DFT results

With PBEsol ΔSCF on r2SCAN+rVV10 geometries, we obtain for a C atom (in C4H12N2Sn; bonded to 3 H and N; one of 4 alike) of the adsorbed product of the step O-H* + O-Sn(NMe2)3* → (O)2Sn(NMe2)2* + HNMe2 (earlier: Sn(NMe2)4 binds at O-H and loses NMe2 as HNMe2) on amorphous InGaZnO4 with 6.9 OH per nm² (coverage 0.86 per nm²) (remark: its lab check passed, but had no case like this; one small patch, and a learned potential made the glass; the surface is metastable, as it has a lower form; the product may have lower forms) a C 1s core-level binding energy (CLBE, from the surface's pre-adsorption vacuum level, aligned to one measured peak) of 289.89 eV.